DFT (r2SCAN) predicts that the 99Ru Mössbauer spectrum of BaRu2B2 (I4/mmm) has an isomer shift against Ru metal (Ru) of -0.12 mm/s, a quadrupole coupling (Ru) of 1.29 mm/s, a field gradient Vzz (Ru) of 16.7 ×10²¹ V/m² and a field gradient's asymmetry (Ru) of 0.00.